* 2H-MoTe2 in P63/mmc, no. 194, point defect As_{Mo}, 1 in 8: LDA (remark: doubtful: it includes the strain energy of another functional's geometry) ΔE_sub 2.83 eV
* antiperovskite Sr3SnO in Pm-3m, no. 221, point defect As_{Sn}, 1 in 7: PET-OMat-S (machine-learned potential) ΔE_sub -0.16 eV
* monoclinic Pb2CdSnSe4 in P2/m, no. 10, point defect Cu_{Cd}, 1 in 4: r2SCAN+rVV10+SOC (remark: doubtful: it includes the strain energy of another functional's geometry) ΔE_sub 1.24 eV
* tetragonal BaAu3Si in I4mm, no. 107, point defect Li_{Au} (9-fold site), 1 in 15: PBEsol ΔE_sub 0.00 eV
* tetragonal ordered Cs0.5Rb0.5NaS in P4mm, no. 99, point defect Cd_{Na}, 1 in 8: r2SCAN+rVV10 ΔE_sub 2.28 eV
* tetragonal Mn2AlSi in P4/mmm, no. 123, point defect Sb_{Si}, 1 in 8: r²SCAN (remark: doubtful: it includes the strain energy of another functional's geometry) ΔE_sub 2.79 eV
* monoclinic AgAs2 in P21/c, no. 14, point defect Cd_{Ag}, 1 in 8: HSE06 ΔE_sub 0.36 eV
* hexagonal Mg3In in P63/mmc, no. 194, point defect Ge_{In}, 1 in 12: OFR2 (remark: doubtful: it includes the strain energy of another functional's geometry) ΔE_sub 0.16 eV
* tetragonal Mg5PdAl in P4/mmm, no. 123, point defect Sn_{Mg} (14-fold site), 1 in 20: PBEsol ΔE_sub -0.05 eV
* trigonal TaSi2 in P3212, no. 153, point defect Bi_{Si}, 1 in 18: PBEsol ΔE_sub 3.27 eV
* MgSc2Au4Al in R-3m, Sn substituting for Mg, 1 in 4: HSE06 (remark: doubtful: it includes the strain energy of another functional's geometry) ΔE_sub 0.42 eV
* In4Sn5 in I4/mmm, Ga substituting for Sn (next to 8 In and 4 Sn), 1 in 15: PBEsol (remark: doubtful) ΔE_sub 0.21 eV
* hexagonal Ta9Co2S6 in P-62m, no. 189, point defect Fe_{Co}, 1 in 4: HSE06 ΔE_sub 0.88 eV
* trigonal HfZrSn in P31m, no. 157, point defect Nb_{Hf}, 1 in 9: r²SCAN ΔE_sub 0.39 eV
* MgInAlSe4 in I-4, Si substituting for Al, 1 in 8: MACE-MPA-0 (machine-learned potential) ΔE_sub 1.42 eV
* orthorhombic ordered CoGa0.25Al0.75 in Pmmm, no. 47, point defect Ge_{Al} (site 2 of 2), 1 in 12: r²SCAN ΔE_sub 1.28 eV